Crystal & Space group & System & Theory & Remark & Specific surface energy [J m-2] \\
\hline
orthorhombic RuNi$_4$Pr & Cmmm & (221) face & r2SCAN & - & 1.94 \\
monoclinic SnIn$_6$Pb$_{11}$Te$_{12}$I$_6$ & Cm & (201) face & r²SCAN+rVV10 & - & 0.29 \\
tetragonal LaSCl & P4/nmm & (201) face & r2SCAN & - & 0.43 \\
monoclinic MoCd$_8$Hg$_2$CuTe$_8$Se$_4$ & Cm & (010) face & r²SCAN+rVV10 & - & 0.31 \\
trigonal Ga$_2$Pt$_3$Si$_4$ & P$\bar{3}$m1 & (0001) face & r2SCAN & - & 0.96 \\
orthorhombic Sn$_2$InCuPt$_2$Ti$_3$ & Imm2 & (100) face & r2SCAN & - & 1.84 \\
tetragonal Al$_2$TiGe & I4/mmm & (112) face & LDA & - & 1.26 \\
rhombohedral NaGe$_{30}$MoTe$_8$Se$_{24}$ & R3m & (01$\bar{1}$2) face & r²SCAN+rVV10 & perhaps lowered by a distortion & 0.44 \\
Cs2W3O8F4 & C2 & (001) surface & r2SCAN & - & 0.17 \\
(102) SmCu2Si2 surface & I4/mmm, tetragonal & - & r2SCAN & - & 1.56 \\
monoclinic ZrHf$_2$SrN$_4$ & P2/m & (10$\bar{1}$) face & r2SCAN & - & 1.11 \\
trigonal YGd$_2$O$_3$ClF$_2$ & P$\bar{3}$m1 & (0001) face & r²SCAN+rVV10 & - & 0.11 \\
rhombohedral Au$_{15}$Pd$_2$Sr$_2$ & R$\bar{3}$m & (12$\bar{3}$2) face & r2SCAN & - & 0.93 \\
triclinic Cu$_7$S$_4$ & P1 & (011) face & r2SCAN & - & 0.32 \\
VTc2Ga & Fm-3m & (111) surface & r²SCAN+rVV10 & - & 3.00 \\
monoclinic BeRh$_4$Mg$_8$B$_{23}$ & Pm & (31$\bar{1}$) face & r2SCAN & - & 2.00 \\
inverse spinel Fe$_2$NiO$_4$ & Imma & (103) face & r2SCAN & - & 1.57 \\
Mg15BeO16 & P42/nmc & (101) surface & r2SCAN & perhaps lowered by a distortion & 0.59 \\
monoclinic SiHSeF & Pm & (10$\bar{1}$) face & r²SCAN+rVV10 & - & 0.13 \\
SrPdSi & P213 & (100) surface & r2SCAN & - & 1.14 \\
rhombohedral Al$_8$B$_4$C$_3$ & R$\bar{3}$c & (0001) face & r2SCAN & may be polar & 1.85 \\
monoclinic Ti$_2$TlCsO$_5$ & Cm & (001) face & r2SCAN & - & 0.20 \\
Sr2PbSnTe4 & R-3m & (01-15) surface & r2SCAN & - & 0.30 \\
orthorhombic BeSiAs$_2$ & Pna2$_1$ & (110) face & r2SCAN & - & 0.89 \\
rhombohedral In$_4$Mg$_3$ & R$\bar{3}$ & (14$\bar{5}$0) face & r²SCAN+rVV10 & - & 0.54 \\
Pt2SnSb & Pmmn & (102) surface & r2SCAN & - & 0.88 \\
tetragonal Cd$_3$Mg$_4$Se$_2$S$_5$ & I$\bar{4}$m2 & (100) face & r2SCAN & - & 0.53 \\
hexagonal GaSc$_2$Te & P6$_3$/mmc & (10$\bar{1}$4) face & r2SCAN & - & 1.06 \\
orthorhombic PbSr$_3$Se$_4$ & Cmcm & (010) face & r²SCAN+rVV10 & - & 0.20 \\
orthorhombic GaZnY$_3$CaSe$_8$ & Pmn2$_1$ & (010) face & r²SCAN+rVV10 & - & 0.64 \\
monoclinic Cu$_2$Ac$_4$Te$_3$ & C2/m & (10$\bar{1}$) face & r2SCAN & - & 0.57 \\
rhombohedral Ga$_2$Ir$_5$La$_2$ & R$\bar{3}$m & (10$\bar{1}$1) face & r2SCAN & - & 1.74 \\